First-principles data

Calculations on an atomically thin sheet of ordered GaTeCl₀.₅I₀.₅ in P2/m (3-layer) with HSE06@PBE yield a calculated E_gap of 2.3 eV.